Computed values

We ran r2SCAN+rVV10 on Li2BaS2 [I4/mmm] and found that its formation energy from the elements is -1.87 eV per atom.

When tetragonal Ag7CuMg16Ga8Te32 [I-42m] is calculated with HSEsol, the magnetization M is 0.00 μB/atom.

When orthorhombic TiFe6Ga6 [Immm] is calculated with r2SCAN, the formation energy from the elements is -0.21 eV per atom.

We ran HSE06 on orthorhombic Sr2SiO4 and found that its calculated lowest direct bandgap is 6.24 eV.